With BEEF-vdW on rescaled rev-vdW-DF2 geometries, we obtain for a single Si-for-Cu substitution in the uppermost atomic plane of Cu(100) (remark: the same calculation in rev-vdW-DF2 missed its lab check on pure metals) an E_sub (Si replacing Cu, solid Si and Cu as references) of -0.23 eV and a ΔE_seg (this site minus the equivalent site at 5.4 Å depth) of -0.03 eV.

Calculations on B-doped Ru(10-11) (one substitutional dopant, site 0.3 Å below the surface) with BEEF-vdW on rescaled rev-vdW-DF2 geometries (remark: the same calculation in rev-vdW-DF2 missed its lab check on pure metals) yield a substitution energy E_sub with BH3 gas minus 3/2 H2 as the B reservoir and solid Ru as the Ru reservoir of -0.48 eV and a ΔE_seg (this site minus the equivalent site at 4.4 Å depth) of -1.52 eV.

Calculations on O in place of one Si atom 0.6 Å below the Ni-terminated δ-Ni2Si(100) surface (axes b < a < c) with rev-vdW-DF2 (remark: this method missed its lab check on pure metals; the clean slab may be magnetic) yield an O-for-Si substitutional energy with μ(O) = E(H2O, gas) − E(H2, gas) and μ(Si) = E(solid Si) per atom of 2.11 eV.

With RPBE on r²SCAN geometries, we obtain for Ta-site V in amorphous Ru50Ta50 (site average) (remark: not checked against measurements; a learned potential made the glass; only 2 sites gave a value) an energy of substitution with V and Ta chemical potentials taken from the bulk elements of 0.29 eV.

Calculations on Ga in place of one Co atom 4.0 Å below the ferromagnetic Co(0001) surface with RPBE on rescaled rev-vdW-DF2 geometries (remark: the same calculation in rev-vdW-DF2 missed its lab check on pure metals) yield an energy to replace one cobalt atom with gallium, referred to gaseous GaH3 less 3/2 H2 and to ferromagnetic solid cobalt of -1.41 eV.

Calculations on substitutional B at the Si site 3.0 Å below the Co/Si-terminated CoSi(100) surface with r²SCAN+rVV10 on rescaled rev-vdW-DF2 geometries (remark: the same calculation in rev-vdW-DF2 missed its lab check on pure metals; the slab may have a lower magnetic state; the clean slab may be magnetic) yield a substitution energy E_sub with BH3 gas minus 3/2 H2 as the B reservoir and solid Si as the Si reservoir of 0.57 eV.

Calculations on Cu-substituted Al3Ta(110) (Al-terminated, one Al → Cu, site depth 1.1 Å) with RPBE on rescaled rev-vdW-DF2 geometries (remark: the same calculation in rev-vdW-DF2 missed its lab check on pure metals) yield an E_sub (Cu replacing Al, solid Cu and Al as references) of 0.71 eV and a ΔE_seg (this site minus the equivalent site at 4.0 Å depth) of 0.11 eV.

Calculations on Si-terminated MnP-type RhSi(011) with O substituted for one Rh atom 0.8 Å below the surface (indexed with b < a < c, O off-site after relaxation) with RPBE on rescaled rev-vdW-DF2 geometries (remark: the same calculation in rev-vdW-DF2 missed its lab check on pure metals) yield an O-for-Rh substitutional energy with μ(O) = E(H2O, gas) − E(H2, gas) and μ(Rh) = E(solid Rh) per atom of 2.01 eV and a ΔE_seg (this site minus the equivalent site at 3.3 Å depth) of -0.93 eV.

Calculations on Cl in place of one Mo atom 1.2 Å below the Si-terminated hexagonal MoSi2(10-11) surface (Cl relaxes off the site) with rev-vdW-DF2 (remark: this method missed its lab check on pure metals; metastable, as the impurity lies lower away from the site) yield a ΔE for host + HCl(g) → host with Cl replacing one Mo + ½ H2(g) + Mo(s) of 1.35 eV.

With r²SCAN+rVV10 on rescaled rev-vdW-DF2 geometries, we obtain for In in place of one W atom 5.1 Å below the Si-terminated tetragonal WSi2(112) surface (remark: the same calculation in rev-vdW-DF2 missed its lab check on pure metals) a substitution energy E_sub with InH3 gas minus 3/2 H2 as the In reservoir and solid W as the W reservoir of 2.34 eV.

Calculations on a single Ru-for-Pt substitution in the uppermost atomic plane of Pt(111) with r²SCAN+rVV10 on rescaled rev-vdW-DF2 geometries (remark: the same calculation in rev-vdW-DF2 missed its lab check on pure metals) yield an E_sub (Ru replacing Pt, solid Ru and Pt as references) of 0.72 eV and a ΔE_seg (this site minus the equivalent site at 4.6 Å depth) of 0.72 eV.

Calculations on a single Mn-for-Ta substitution in the uppermost atomic plane of Ta(110) with BEEF-vdW on rescaled rev-vdW-DF2 geometries (remark: the same calculation in rev-vdW-DF2 missed its lab check on pure metals; a lower magnetic state may have been missed) yield a substitutional formation energy referenced to a free Mn atom and solid Ta of -3.32 eV.

Calculations on substitutional Pt at a lattice site 2.2 Å below the stepped Rh(211) surface with r²SCAN+rVV10 on rescaled rev-vdW-DF2 geometries (remark: the same calculation in rev-vdW-DF2 missed its lab check on pure metals; the slab may have a lower magnetic state) yield an E_sub (Pt replacing Rh, solid Pt and Rh as references) of -0.06 eV and a ΔE_seg (this site minus the equivalent site at 4.5 Å depth) of 0.02 eV.

With DFT-r2SCAN, we obtain for Li at an Ta site in a-Ru50Ta50 (site average) (remark: not checked against measurements; a learned potential made the glass; only 2 sites gave a value) an energy of substitution with Li and Ta chemical potentials taken from the bulk elements of 1.12 eV.

Calculations on B in place of one Ta atom 0.8 Å below the Si-terminated TaSi2(10-12) surface (B relaxes off the site) with RPBE on rescaled rev-vdW-DF2 geometries (remark: the same calculation in rev-vdW-DF2 missed its lab check on pure metals; a host atom moved far off its site; metastable, as the impurity lies lower away from the site) yield a substitution energy E_sub with BH3 gas minus 3/2 H2 as the B reservoir and solid Ta as the Ta reservoir of 2.29 eV.

With PBEsol on r²SCAN geometries, we obtain for Ti at an Ru site in a-Ru80P20 (site average) (remark: not checked against measurements; a learned potential made the glass) an energy of substitution with Ti and Ru chemical potentials taken from the bulk elements of -1.80 eV.